{"formula": "monoclinic cadmium(II) hydroxide", "xc": "r²SCAN", "remark": "signs depend on the cell's orientation", "piezoelectric charge coefficient d11 [pC/N]": -10.9, "piezoelectric charge coefficient d12 [pC/N]": -1.8, "piezoelectric charge coefficient d13 [pC/N]": 8.5, "piezoelectric charge coefficient d15 [pC/N]": 8.9, "piezoelectric charge coefficient d24 [pC/N]": -6.9, "piezoelectric charge coefficient d26 [pC/N]": -23.4}
{"formula": "BaSrMgAsP", "sg": "Cmc2₁, No. 36", "xc": "r2SCAN+rVV10 and r2SCAN", "remark": "signs depend on the cell's orientation", "piezoelectric charge coefficient d15 [pC/N]": 2.2, "piezoelectric charge coefficient d24 [pC/N]": 11.2, "piezoelectric charge coefficient d31 [pC/N]": 0.8, "piezoelectric charge coefficient d32 [pC/N]": 13.5, "piezoelectric charge coefficient d33 [pC/N]": -20.9}
{"formula": "ZnMo₂O₇", "sg": "P2₁, No. 4", "xc": "r²SCAN", "remark": "signs depend on the cell's orientation", "piezoelectric charge coefficient d14 [pC/N]": 10.1, "piezoelectric charge coefficient d16 [pC/N]": -0.4, "piezoelectric charge coefficient d21 [pC/N]": -10.8, "piezoelectric charge coefficient d22 [pC/N]": -3.4, "piezoelectric charge coefficient d23 [pC/N]": -6.6, "piezoelectric charge coefficient d25 [pC/N]": 12.8}
{"formula": "BiTeO4", "sg": "C2", "xc": "r²SCAN", "remark": "signs depend on the cell's orientation", "piezoelectric charge coefficient d14 [pC/N]": 37.7, "piezoelectric charge coefficient d16 [pC/N]": -93.2, "piezoelectric charge coefficient d21 [pC/N]": -3.9, "piezoelectric charge coefficient d22 [pC/N]": -11.8, "piezoelectric charge coefficient d23 [pC/N]": 1.5, "piezoelectric charge coefficient d25 [pC/N]": -7.3}
{"formula": "Ba2Ca2BiSbSe", "sg": "I4mm", "xc": "r2SCAN+rVV10 and r2SCAN", "remark": "signs depend on the cell's orientation", "piezoelectric charge coefficient d15 [pC/N]": -2.7, "piezoelectric charge coefficient d31 [pC/N]": 0.3, "piezoelectric charge coefficient d33 [pC/N]": -1.2}
{"formula": "MgSnO₃ (magnesium metastannate)", "sg": "R3c, No. 161", "xc": "r²SCAN", "remark": "signs depend on the cell's orientation", "piezoelectric charge coefficient d15 [pC/N]": 0.7, "piezoelectric charge coefficient d22 [pC/N]": 0.5, "piezoelectric charge coefficient d31 [pC/N]": -0.5, "piezoelectric charge coefficient d33 [pC/N]": -1.1}
{"formula": "Mn2VO3(PO4)", "sg": "Cm", "xc": "r2SCAN+U and HSE06", "remark": "signs depend on the cell's orientation", "piezoelectric charge coefficient d31 [pC/N]": -17.6, "piezoelectric charge coefficient d32 [pC/N]": 0.2, "piezoelectric charge coefficient d33 [pC/N]": 9.3, "piezoelectric charge coefficient d35 [pC/N]": 4.7}
{"formula": "Ca2Ga2O5", "sg": "Ima2", "xc": "r²SCAN", "remark": "signs depend on the cell's orientation", "piezoelectric charge coefficient d15 [pC/N]": -4.7, "piezoelectric charge coefficient d24 [pC/N]": -0.4, "piezoelectric charge coefficient d31 [pC/N]": -5.9, "piezoelectric charge coefficient d32 [pC/N]": -0.1, "piezoelectric charge coefficient d33 [pC/N]": 6.1}
{"formula": "Sr₄Zr₄O₁₁", "sg": "Pm, No. 6", "xc": "r²SCAN", "remark": "signs depend on the cell's orientation", "piezoelectric charge coefficient d31 [pC/N]": 0.4, "piezoelectric charge coefficient d32 [pC/N]": -2.4, "piezoelectric charge coefficient d33 [pC/N]": 4.6, "piezoelectric charge coefficient d35 [pC/N]": -8.8}
{"formula": "Ba₄SrMn₂O₉", "sg": "P321, No. 150", "xc": "r2SCAN+U and HSE06", "remark": "signs depend on the cell's orientation", "piezoelectric charge coefficient d11 [pC/N]": 1.8, "piezoelectric charge coefficient d14 [pC/N]": 0.1}
{"formula": "SrMg₃TiN₄", "sg": "Cm, No. 8", "xc": "r²SCAN", "remark": "signs depend on the cell's orientation", "piezoelectric charge coefficient d31 [pC/N]": -2.3, "piezoelectric charge coefficient d32 [pC/N]": 1.7, "piezoelectric charge coefficient d33 [pC/N]": 2.5, "piezoelectric charge coefficient d35 [pC/N]": 3.0}
{"formula": "CaBi₂TiO₆", "sg": "R3, No. 146", "xc": "r²SCAN", "remark": "signs depend on the cell's orientation", "piezoelectric charge coefficient d11 [pC/N]": -39.1, "piezoelectric charge coefficient d14 [pC/N]": -135, "piezoelectric charge coefficient d15 [pC/N]": -144, "piezoelectric charge coefficient d22 [pC/N]": -121, "piezoelectric charge coefficient d31 [pC/N]": -5.1, "piezoelectric charge coefficient d33 [pC/N]": -23.8}
{"formula": "Sb₂O₂(SO₄)", "sg": "P2₁2₁2, No. 18", "xc": "r2SCAN+rVV10 and r2SCAN", "remark": "signs depend on the cell's orientation", "piezoelectric charge coefficient d14 [pC/N]": 4.3, "piezoelectric charge coefficient d25 [pC/N]": -16.8, "piezoelectric charge coefficient d36 [pC/N]": -8.1}
{"formula": "Ca₄LuO(BO₃)₃ (lutetium calcium oxyborate)", "sg": "Cm, No. 8", "xc": "r²SCAN", "remark": "signs depend on the cell's orientation", "piezoelectric charge coefficient d11 [pC/N]": 0.9, "piezoelectric charge coefficient d12 [pC/N]": 3.2, "piezoelectric charge coefficient d13 [pC/N]": -3.2, "piezoelectric charge coefficient d15 [pC/N]": 4.0, "piezoelectric charge coefficient d24 [pC/N]": 6.0, "piezoelectric charge coefficient d26 [pC/N]": 9.0}
{"formula": "Fe₅Si₃O₁₂", "sg": "Cc, No. 9", "xc": "r2SCAN+U and HSE06", "remark": "signs depend on the cell's orientation", "piezoelectric charge coefficient d31 [pC/N]": -0.2, "piezoelectric charge coefficient d32 [pC/N]": 0.6, "piezoelectric charge coefficient d33 [pC/N]": -0.3, "piezoelectric charge coefficient d35 [pC/N]": 0.8}
{"formula": "ordered BeSiAs₀.₅P₁.₅", "sg": "C2, No. 5", "xc": "r²SCAN", "remark": "signs depend on the cell's orientation", "piezoelectric charge coefficient d14 [pC/N]": -1.0, "piezoelectric charge coefficient d16 [pC/N]": 1.6, "piezoelectric charge coefficient d21 [pC/N]": 0.9, "piezoelectric charge coefficient d22 [pC/N]": 0.1, "piezoelectric charge coefficient d23 [pC/N]": -0.7, "piezoelectric charge coefficient d25 [pC/N]": -1.3}
{"formula": "Sr2YCu2AlO7", "sg": "Ima2", "xc": "r2SCAN and HSE06", "remark": "signs depend on the cell's orientation", "piezoelectric charge coefficient d15 [pC/N]": 3.3, "piezoelectric charge coefficient d24 [pC/N]": 0.7, "piezoelectric charge coefficient d31 [pC/N]": 2.7, "piezoelectric charge coefficient d32 [pC/N]": -0.2, "piezoelectric charge coefficient d33 [pC/N]": -2.8}
{"formula": "YInS₂", "sg": "R3m, No. 160", "xc": "r2SCAN+rVV10 and r2SCAN", "remark": "signs depend on the cell's orientation", "piezoelectric charge coefficient d15 [pC/N]": 33.6, "piezoelectric charge coefficient d22 [pC/N]": -8.6, "piezoelectric charge coefficient d31 [pC/N]": 7.9, "piezoelectric charge coefficient d33 [pC/N]": 13.1}
{"formula": "PbB₂O₃F₂", "sg": "P31m, No. 157", "xc": "r²SCAN", "remark": "signs depend on the cell's orientation", "piezoelectric charge coefficient d11 [pC/N]": 0.3, "piezoelectric charge coefficient d15 [pC/N]": 18.6, "piezoelectric charge coefficient d31 [pC/N]": 3.7, "piezoelectric charge coefficient d33 [pC/N]": 15.5}
{"formula": "Sr6(BP4O16)(PO4)", "sg": "I-4c2", "xc": "r²SCAN", "remark": "signs depend on the cell's orientation", "piezoelectric charge coefficient d15 [pC/N]": 14.6, "piezoelectric charge coefficient d31 [pC/N]": -0.9}
{"formula": "BiZn₂SbO₆", "sg": "R3, No. 146", "xc": "r²SCAN", "remark": "signs depend on the cell's orientation", "piezoelectric charge coefficient d11 [pC/N]": 1.4, "piezoelectric charge coefficient d14 [pC/N]": 1.6, "piezoelectric charge coefficient d15 [pC/N]": -10.8, "piezoelectric charge coefficient d22 [pC/N]": -0.6, "piezoelectric charge coefficient d31 [pC/N]": 3.7, "piezoelectric charge coefficient d33 [pC/N]": -26.2}
{"formula": "ZnInGaSe2S2", "sg": "P1", "xc": "r²SCAN", "remark": "signs depend on the cell's orientation", "piezoelectric charge coefficient d31 [pC/N]": -1.8, "piezoelectric charge coefficient d32 [pC/N]": 1.8, "piezoelectric charge coefficient d33 [pC/N]": 0.0, "piezoelectric charge coefficient d34 [pC/N]": 0.5, "piezoelectric charge coefficient d35 [pC/N]": -1.1, "piezoelectric charge coefficient d36 [pC/N]": 6.8}
{"formula": "VP₂S₆", "sg": "P1, No. 1", "xc": "r2SCAN+rVV10 and HSE06", "remark": "signs depend on the cell's orientation", "piezoelectric charge coefficient d31 [pC/N]": 0.0, "piezoelectric charge coefficient d32 [pC/N]": -0.2, "piezoelectric charge coefficient d33 [pC/N]": 0.9, "piezoelectric charge coefficient d34 [pC/N]": 0.9, "piezoelectric charge coefficient d35 [pC/N]": 1.0, "piezoelectric charge coefficient d36 [pC/N]": -2.6}
{"formula": "Ag₃PdF₇", "sg": "Cm, No. 8", "xc": "r²SCAN", "remark": "signs depend on the cell's orientation", "piezoelectric charge coefficient d31 [pC/N]": -8.0, "piezoelectric charge coefficient d32 [pC/N]": 13.1, "piezoelectric charge coefficient d33 [pC/N]": -9.3, "piezoelectric charge coefficient d35 [pC/N]": 21.7}
{"formula": "Gd₃AlO₆", "sg": "Cmc2₁, No. 36", "xc": "r2SCAN and HSE06", "remark": "signs depend on the cell's orientation", "piezoelectric charge coefficient d15 [pC/N]": 5.6, "piezoelectric charge coefficient d24 [pC/N]": 1.9, "piezoelectric charge coefficient d31 [pC/N]": -0.4, "piezoelectric charge coefficient d32 [pC/N]": -2.0, "piezoelectric charge coefficient d33 [pC/N]": 1.3}
{"formula": "ordered BaHf₀.₇₅Ti₀.₂₅O₃", "sg": "Amm2, No. 38", "xc": "r²SCAN", "remark": "signs depend on the cell's orientation", "piezoelectric charge coefficient d15 [pC/N]": 3.3, "piezoelectric charge coefficient d24 [pC/N]": 7.9, "piezoelectric charge coefficient d31 [pC/N]": -1.8, "piezoelectric charge coefficient d32 [pC/N]": 1.4, "piezoelectric charge coefficient d33 [pC/N]": 3.7}
{"formula": "langasite-type SNGS", "xc": "r²SCAN", "remark": "signs depend on the cell's orientation", "piezoelectric charge coefficient d11 [pC/N]": -4.5, "piezoelectric charge coefficient d14 [pC/N]": 0.2, "measured": "piezoelectric coefficient d14 = -0.8 pC/N (Ca3Ga2Ge4O14 type, single crystal)"}
{"formula": "CaYO₂(O₂)", "sg": "Cm, No. 8", "xc": "r2SCAN and HSE06", "remark": "signs depend on the cell's orientation", "piezoelectric charge coefficient d31 [pC/N]": 0.4, "piezoelectric charge coefficient d32 [pC/N]": 0.7, "piezoelectric charge coefficient d33 [pC/N]": -1.6, "piezoelectric charge coefficient d35 [pC/N]": -2.1}
{"formula": "Ba₂GeTe₄", "sg": "Ama2, No. 40", "xc": "r2SCAN+rVV10 and r2SCAN", "remark": "signs depend on the cell's orientation", "piezoelectric charge coefficient d15 [pC/N]": -42.5, "piezoelectric charge coefficient d24 [pC/N]": 16.9, "piezoelectric charge coefficient d31 [pC/N]": -21.3, "piezoelectric charge coefficient d32 [pC/N]": 2.3, "piezoelectric charge coefficient d33 [pC/N]": 14.7}
{"formula": "S₄I₂O₁₅", "sg": "P1, No. 1", "xc": "r2SCAN+rVV10 and r2SCAN", "remark": "signs depend on the cell's orientation", "piezoelectric charge coefficient d31 [pC/N]": -1.6, "piezoelectric charge coefficient d32 [pC/N]": 2.8, "piezoelectric charge coefficient d33 [pC/N]": -1.0, "piezoelectric charge coefficient d34 [pC/N]": -5.0, "piezoelectric charge coefficient d35 [pC/N]": 1.4, "piezoelectric charge coefficient d36 [pC/N]": -7.8}
{"formula": "ordered Mg₀.₂₅Hg₀.₇₅Te", "sg": "Pmn2₁, No. 31", "xc": "r2SCAN+rVV10 and r2SCAN", "remark": "signs depend on the cell's orientation", "piezoelectric charge coefficient d15 [pC/N]": -7.5, "piezoelectric charge coefficient d24 [pC/N]": -7.6, "piezoelectric charge coefficient d31 [pC/N]": -1.9, "piezoelectric charge coefficient d32 [pC/N]": -2.1, "piezoelectric charge coefficient d33 [pC/N]": 2.6}
{"formula": "ZnInAlTeSe₃", "sg": "P1, No. 1", "xc": "r2SCAN+rVV10 and r2SCAN", "remark": "signs depend on the cell's orientation", "piezoelectric charge coefficient d31 [pC/N]": -0.4, "piezoelectric charge coefficient d32 [pC/N]": 0.0, "piezoelectric charge coefficient d33 [pC/N]": 0.3, "piezoelectric charge coefficient d34 [pC/N]": -0.3, "piezoelectric charge coefficient d35 [pC/N]": -0.8, "piezoelectric charge coefficient d36 [pC/N]": 4.4}